Within the study of doping limits (r²SCAN, against HSE06's band edges), scandium(III) selenide [Fddd, #70] is found to have an EC − EF at the n-type doping limit of -0.74 eV, a p-type dopability limit above the valence band edge of 0.16 eV and a lesser of the p-type doping limit above EV and the n-type doping limit below EC of -0.74 eV.

Cu2PbS2(100) surface [Pnma, #62] was studied in r²SCAN+rVV10 (remark: perhaps lowered by a distortion), where its surface energy γ equals 0.61 J/m2.

Au3Ca2As [Fmmm, #69] was studied in DFT (r2SCAN), where its K0 equals 64 GPa.

Within r²SCAN+rVV10, BaLa2Te4 [I-42d] is found to have a G of 26 GPa and a Young's modulus of 66 GPa.

Sr2VO(PO4)2 [Cc] was studied in DFT (r2SCAN), where its E_form equals -2.96 eV atom⁻¹.

Within DFT (r2SCAN), the (212) surface of La2TlIn [P4/mmm] is found to have a WF of 2.89 eV.

beta-Y2Si2O7 [C2/m] was studied in hybrid DFT (HSE06), where its calculated bandgap equals 6.60 eV.

Bi4Pb5 [C2/m, #12] was studied in r²SCAN+rVV10, where its magnetization M equals 0.00 Bohr magnetons per atom.

Within hybrid DFT (HSE06), Sb3AsTe6 [P21/m] is found to have a calculated bandgap of 0.38 eV.

Within DFT (r2SCAN), Ir3Ni2Sr(11-21) surface [P6/mmm, #191] (spin polarization neglected) is found to have a surface energy γ of 1.91 J/m2.

AgCuZnSnTe4 [I-4] (temperature: 300) was studied in r²SCAN+rVV10, where its lattice thermal conductivity along the c axis at 300 K (BTE, r2SCAN) equals 3.05 W m-1 K-1.

Hf6InN [R-3] was studied in DFT (r2SCAN), where its E_form equals -0.55 eV atom⁻¹.